surface-bound Si atom on a slab of IrAl(110) with Al and Ir in the top layer, 2.0 Si atoms/nm², most stable site / rev-vdW-DF2 / lowest of the three Si normal-mode frequencies in a rigid host: 132 cm^-1 / Si vib. freq. (fixed host, 2nd highest of 3 modes): 228 cm^-1 / highest of the three Si normal-mode frequencies in a rigid host: 323 cm^-1
atomic Si on the Ru(10-10) surface, 1.4 Si atoms/nm², most stable site / rev-vdW-DF2 / lowest of the three Si normal-mode frequencies in a rigid host: 145 cm^-1 / Si vib. freq. (fixed host, 2nd highest of 3 modes): 230 cm^-1 / highest of the three Si normal-mode frequencies in a rigid host: 309 cm^-1